Simulation summary

Task: estimate the r²SCAN+rVV10+SOC result for Br substituting for S in free-standing monolayer 2H-MoS₂ (remark: such values missed their lab check).
Answer: transition level above valence band (+1/0) 1.09 eV, transition level below conduction band (+1/0) 0.64 eV, transition level relative to the vacuum level (+1/0) -5.04 eV, transition level above valence band (0/-1) 1.96 eV, transition level below conduction band (0/-1) -0.23 eV and transition level relative to the vacuum level (0/-1) -4.17 eV

Task: estimate the ωB97X-D3(BJ) result for gaseous Ru(cyclo[CH2CHCHCHCHCH])(PhEt) (PhEt: ethylbenzene).
Answer: dipole moment 1.74 D